Within HSE06 (relaxed in HSE06), fluorine incorporated in place of oxygen in an amorphous In-Ga-O network (In-to-Ga ratio of 1 to 1) (at an O site originally bonded to Ga at 1.83 Å, In at 2.09 Å, In at 2.10 Å, Fermi level at the conduction band minimum, against ½F2 and ½O2) (remark: a learned potential made the glass; not checked against measurements; one site in one model) is found to have an E_f (q = +1) of -0.52 eV.
Within optB88-vdW//r2SCAN+rVV10, HfCl4 adsorbed on a full inhibitor layer of acetic acid (bound by AcOH → C2H3O2* + ½ H2; 5.6 per nm²) on bare TiN(100) surface (1.78 nm² cell) (remark: not checked against measurements) is found to have a molecular adsorption energy (negative if bound) of -0.49 eV.